Crystal	Case	Method	Remark	Strongest-binding-site segregation energy, relative to the most stable site in bulk Ir (negative if bound) [eV]
Co in fcc Ir (at the Σ5 (001) twist GB)	segregant areal density 1.35 nm^-2	PBEsol	the same calculation in r2SCAN missed its lab check	-0.23